Computed values

SevenNet-l3i5 (machine-learned potential) gives famatinite Cu3SbS4 (I-42m) (+2% uniaxial strain along [100]) a ΔE vs. the undeformed cell of 0.754 meV atom⁻¹ and a uniaxial tensile stress (negative in compression) of 0.630 GPa.

DFT-PBEsol predicts that HfV3Al2C2 (P3m1) (remark: without LO-TO splitting) has a highest Γ-point phonon frequency of 690 1/cm.

PET-OMAD-S (machine-learned potential) gives InB4PSb3As (P1) a polycrystalline longitudinal sound velocity of 5.604 km s⁻¹, a polycrystalline transverse sound velocity of 3.335 km s⁻¹ and a θ$_{D}$ from elastic constants of 421.4 K.

DFT-PBEsol predicts that Fr2Ag2TiTe4 (C222) has a calculated VBM–CBM gap of 0.98 eV.

DFT (r2SCAN) predicts that Ti$_{2}$Mo$_{2}$C$_{3}$ (C2/m, #12) (+0.75% biaxial strain in the (001) plane) has a D(E) averaged from about 0.2 eV below to about 0.2 eV above E$_{F}$ of 0.372 states/eV per atom, a ΔE vs. the undeformed cell of 1.980 meV atom⁻¹ and an avg. in-plane stress (+ = tension) of 3.590 GPa.

DFT (r2SCAN) predicts that MgCd$_{2}$Zn$_{2}$S$_{5}$ (Imm2, #44) has an enthalpy of formation of -1.05 eV atom⁻¹.

DFT (r2SCAN) gives YPtAg (Cmcm, #63) an electron-phonon interaction constant lambda of 0.237 and a 300 K electron mean free path of 13.02 nm.

DFT-PBEsol predicts that MoAlB$_{4}$ (P6/mmm, #191) (-2.4% uniaxial strain along [1-100]) (remark: without LO-TO splitting) has a highest Γ-point phonon frequency of 950 1/cm.